DFT results

- D03 Mn3Ga, +1.5% uniaxial strain along [110]: PBEsol magnetic moment per atom 0.01 Bohr magnetons per atom; vs measured: Mn3Ga (cubic D0_3, Fm-3m): saturation moment per atom 0.133 μB (film, 300 K, on V-buffered MgO, possible atomic disorder)
- Fe8PtNi3 (space group P-3m1): PBEsol magnetic moment per atom 1.91 Bohr magnetons per atom
- monoclinic Li3V3TiO8 (space group P21/c): PBE+U magnetic moment per atom 0.00 Bohr magnetons per atom
- rhombohedral Co3Cu3Sn2 (space group R-3m): PBE magnetic moment per atom 0.46 Bohr magnetons per atom
- hexagonal AuCo2Sn (space group P-6m2), spins ferromagnetic: PBEsol magnetic moment per atom 0.59 Bohr magnetons per atom
- full-Heusler CrRu2Al (space group Fm-3m): LDA (remark: not the ground state) magnetic moment per atom 0.23 Bohr magnetons per atom
- WV2MoO10, sheet: HSEsol magnetic moment per atom 0.14 Bohr magnetons per atom
- CaMn2SbBi (space group P3m1), +1.6% uniaxial strain along [11-20], other dimensions held: PBEsol magnetic moment per atom 0.00 Bohr magnetons per atom
- Ba2VFeO5 (space group Cc): r2SCAN magnetic moment per atom 0.00 Bohr magnetons per atom
- Mg4YMn (space group Cmcm): PBE magnetic moment per atom 0.54 Bohr magnetons per atom
- monoclinic LaVS4 (space group P2/m): r2SCAN+D3(BJ)-ATM magnetic moment per atom 0.33 Bohr magnetons per atom
- monoclinic Fe2GaP (space group P21): r2SCAN+rVV10 magnetic moment per atom 0.67 Bohr magnetons per atom